First-principles data

Crystal	Case	Theory	Remark	net Ru deposition per ALD cycle at 200 °C [atoms/nm²]	net Ru deposition per ALD cycle at 300 °C [atoms/nm²]	net Ru deposition per ALD cycle at 400 °C [atoms/nm²]
thermal ALD cycle Ru$_{3}$(CO)$_{12}$/purge/HI/purge/H$_{2}$/purge for Ru growth on Ru(0001)	doses: 10 Pa for 2 s then 100 Pa for 10 s then 100 Pa for 10 s, with 5 s purges	a mean-field microkinetic model on r2SCAN+rVV10//rev-vdW-DF2 (worse than guessing on published processes)	this model missed its lab check; the model has no sink for the precursor's carbon, so any that stays limits growth; unlimited, CVD-like growth from an endless supply of gas, with solid C favoured	86	22000	220000